Computed values

According to r²SCAN, Cu3Pt4Mg (Pmma) has a density of states at the Fermi level with spin-orbit coupling of 0.44 per eV per atom and an atomisation energy per atom including spin-orbit effects of 4.56 eV/atom.
According to r2SCAN+rVV10, Ca2InBiAs (P21/m) has a density of states at the Fermi level with spin-orbit coupling of 0.16 per eV per atom.
At the r²SCAN level, BiSc4Te2Se (P2/m) shows a density of states at the Fermi level with spin-orbit coupling of 0.58 per eV per atom.
At the r2SCAN+rVV10 level, AuY3S (Pnma) shows a density of states at the Fermi level with spin-orbit coupling of 0.43 per eV per atom.
At the r²SCAN level, Sc2Pt2Sn (C2/c) shows a density of states at the Fermi level with spin-orbit coupling of 0.48 per eV per atom.
According to r2SCAN+rVV10, Bi3La4Ca2N2 (I4/mmm) has a density of states at the Fermi level with spin-orbit coupling of 0.31 per eV per atom.
At the r²SCAN level, AuBa5O (C2/c) shows a density of states at the Fermi level with spin-orbit coupling of 0.75 per eV per atom.
At the r²SCAN level, CrHfAs (P-62m) shows a density of states at the Fermi level with spin-orbit coupling of 0.60 per eV per atom.
At the r²SCAN level, Cu2Pt7La3 (R-3m) shows a density of states at the Fermi level with spin-orbit coupling of 0.56 per eV per atom and an atomisation energy per atom including spin-orbit effects of 5.55 eV/atom.
At the r²SCAN level, HfTiZn4 (F-43m) shows a density of states at the Fermi level with spin-orbit coupling of 0.39 per eV per atom and an atomisation energy per atom including spin-orbit effects of 3.06 eV/atom.
According to r²SCAN, WSr2N3 (C2/c) has a density of states at the Fermi level with spin-orbit coupling of 0.27 per eV per atom.
According to r²SCAN, Ti2WRh9 (R3m) has a density of states at the Fermi level with spin-orbit coupling of 0.64 per eV per atom and an atomisation energy per atom including spin-orbit effects of 5.89 eV/atom.
According to r²SCAN, Sn9La2Sr (P4/mmm) has a density of states at the Fermi level with spin-orbit coupling of 0.57 per eV per atom.
According to r²SCAN, Hf3Mn2Fe7 (R-3m) has a density of states at the Fermi level with spin-orbit coupling of 0.67 per eV per atom and an atomisation energy per atom including spin-orbit effects of 4.83 eV/atom.
At the r²SCAN level, HfTi2Mo (Immm) shows a density of states at the Fermi level with spin-orbit coupling of 1.00 per eV per atom.
At the r²SCAN level, Pd2Bi (Cmcm) shows a density of states at the Fermi level with spin-orbit coupling of 0.51 per eV per atom.